Simulation summary

According to PBEsol, Mg2Pb2SnS5 (R-3m, no. 166) (remark: without LO-TO splitting) has a highest-frequency Γ mode without LO–TO splitting of 319 cm-1.
According to rSCAN, a neutral Cd-on-Te antisite defect (next to 6 Pb) in Pb2CdSeTe2 (P3m1, no. 156) (24-atom cell) has a computed largest eigenvalue gap in the neighborhood of the Fermi level of 0.397 eV and a computed electronic gap between occupied and empty levels of 0.000 eV.
According to PBEsol, Sn substituting for Sb in La2Au4Ga3Sb (P-4m2) (1 in 4) has a ΔE_sub of -0.26 eV.
At the r²SCAN level, the (100) surface of AgPS (Pnma) (5.9 Å film) shows an ionisation energy of 4.74 eV.
At the r2SCAN+SOC level, La substituting for Ca in CaPd2Sb (Pnma) (1 in 8) (remark: doubtful: it includes the strain energy of another functional's geometry) shows a ΔE_sub of -0.60 eV.
At the PBEsol level, CuMnGaSe3 (P1) shows a lattice parameter along the a axis of 3.982 angstrom, a lattice parameter b of 5.649 angstrom, a c-axis length of 6.885 angstrom, a crystallographic density Dx of 5.266 g/cc, a mean nearest-neighbour distance of 2.401 angstrom and a mean bond length at the Se site for 4-fold coordination of 2.441 angstrom.
According to HSE06, the (110) facet of HfV2P (Cmcm, no. 63) (12.6 Å film) has a vacuum work function of 3.74 eV.
At the HSE06 level, a neutral vacant Pt site (next to 6 Al, 2 Mo, 2 Nb and 2 Pt) in NbMoPt2Al4 (Pmm2, no. 25) (32-atom cell, from the pure elements) (remark: doubtful: it includes the strain energy of another functional's geometry) shows a ΔEf of 1.47 eV.
According to HSE06, the (10-10) facet of heazlewoodite-type trinickel diselenide (5.1 Å film) has a computed Eg of 0.00 eV.
At the HSE06+D3(BJ) level, In substituting for Ti (site 1 of 2) in NbTi2SnS8 (C2) (1 in 8) shows a ΔE_sub of 2.92 eV.
At the HSE06+D3(BJ) level, a Re dopant on a Ga site in β-gallium(II) sulfide (P63/mmc, no. 194) (1 in 16) (remark: doubtful: it includes the strain energy of another functional's geometry) shows a ΔE_sub of 4.12 eV.
According to rSCAN, a neutral Na-on-Mg antisite defect in NaMgIrH6 (F-43m, no. 216) (36-atom cell) has a total magnetic moment per cell of 1 μ_B and a maximum spin magnetic moment on a single atom of 0.111 μ_B.